Computed values

- Ba2SiSe2S3 (Cm): LDA (remark: doubtful: it includes the strain energy of another functional's geometry) energy of mixing from Ba2SiSe5 and Ba2SiS5 in the Cm structure -19.19 meV/atom